Ti4CoPd (space group P4/mmm) was studied in r2SCAN, where its E_f equals -0.37 eV/atom.
A (0001) film of MnIr2Al4 (about 13 Å thick (on the ordered crystal's own axes), with Ga for the outermost Al) was studied in HSE03, where its magnetic moment equals 0.48 μB per atom.
A neutral Al-on-Fe antisite in WFe4Al (space group F-43m) (24-atom cell, from the pure elements) was studied in SCAN (remark: doubtful: it includes the strain energy of another functional's geometry), where its formation energy equals -0.62 eV.
The (100) surface plane of SrMgPtGa2 (space group Imm2) (8.7 Å thin film) was studied in PBEsol, where its surface formation energy equals 1.01 J/m².
Within HSE06, SiGeO4 (space group I-4) (remark: doubtful: two programs disagree under PBEsol) is found to have a calculated bandgap energy of 6.82 eV.
The (100) surface of Rh3BSn (space group I4/mcm) (5.7 Å film) was studied in r2SCAN, where its calculated bandgap energy equals 0.00 eV.
ScHf2Rh4Zn (space group R-3m) was studied in r²SCAN+D3(BJ)-ATM, where its DOS within ~0.4 eV of EF equals 0.517 states/eV per atom.
Hf7C2N5 (space group I4/mmm) was studied in HSE06, where its E_f equals -1.61 eV/atom.
Within PET-OMat-S (machine-learned potential), the point defect V_Ge× in HfGeSiN4 (space group I212121) (28-atom supercell, referenced to the pure elements) (remark: doubtful: the cell, or its vacuum, may be too small for this result) is found to have a formation energy of 5.06 eV.
Within HSE06, a (100) film of InBiS2 (about 12 Å thick (on the ordered crystal's own axes), with O for the outermost S) is found to have a DOS within ~0.2 eV of EF of 0.113 states/eV per atom.
The point defect V_Br× (2-fold site) in RbTaSBr4 (space group C2) (supercell of 28 atoms) was studied in r²SCAN0, where its calculated maximum bandgap in the neighbourhood of the Fermi energy equals 1.828 eV, its calculated ε(lowest unoccupied) − ε(highest occupied) equals 1.787 eV, its net magnetic moment of the simulation cell (spin only) equals 1 Bohr magnetons and its largest local spin magnetic moment μ_spin equals 0.466 Bohr magnetons.
Within PBEsol, Fe2CoPtB2 (space group Fmm2) is found to have a magnetic moment of 0.87 μB per atom.
The (100) surface plane of CsZnInP2 (space group C2/m) (13.3 Å thin film) was studied in HISS+SOC, where its calculated bandgap energy equals 1.57 eV.
Within PBEsol, the point defect P_O (4-fold site) in Li2HfTeO6 (space group R3) (sublattice concentration 1/24) is found to have a net magnetic moment of the simulation cell (spin only) of 1 Bohr magnetons and a largest local spin magnetic moment μ_spin of 0.412 Bohr magnetons.
The point defect Sn_Ag× in AgAuSn (space group F-43m) (24-atom supercell, referenced to the pure elements) was studied in r2SCAN, where its formation energy equals -0.22 eV.
The point defect W_Pt in PtSe2 (space group R-3m) (sublattice concentration 1/8) was studied in r²SCAN+rVV10 (remark: doubtful: a missing or small moment may come from starting with too little spin, or none), where its energy of substitution equals 1.46 eV.
Within r2SCAN, the (110) surface plane of Cu2SnS3 (space group Cmc21) (11.4 Å thin film) is found to have an electron affinity of 4.68 eV.
Ag8CuSn2 (space group C2/m) was studied in r2SCAN, where its average distance from Ag to its 9 nearest neighbors equals 2.917 Å.
Within HSE03, C substituting for N (site 2 of 3) in Nb4VN5 (space group P-6m2) (1 in 20) is found to have a DOS within ~0.4 eV of EF of 0.175 states/eV per atom.
Within optB88-vdW, the point defect V_P× (6-fold site) in YRu6P4 (space group P-6m2) (supercell of 33 atoms) (remark: doubtful: the average over energy may be far from the value at the Fermi level itself, and can even change the other way) is found to have a DOS within ~0.4 eV of EF of 0.605 states/eV per atom.
Within r²SCAN+D3(BJ), KCaBrI2 (space group P21/m) is found to have a hole effective mass mh* harmonically averaged over directions of 1.532 mₑ.
Au substituting for Pd (next to 1 As) in V2Pd8As (space group P-1) (1 in 24) was studied in rev-vdW-DF2 (remark: doubtful: it includes the strain energy of another functional's geometry), where its energy of substitution equals 0.43 eV.
The point defect Cd_Zn (site 4 of 5) in ZnO (space group P3m1) (sublattice concentration 1/15) was studied in HISS, where its calculated maximum bandgap in the neighbourhood of the Fermi energy equals 3.137 eV and its calculated ε(lowest unoccupied) − ε(highest occupied) equals 3.137 eV. Measurements on undoped ZnO (P63mc) find a band gap of 3.34 eV.
Within r2SCAN, the (010) surface of TaRhP (space group Pnma) (7.5 Å film) is found to have a vacuum work function of 4.56 eV.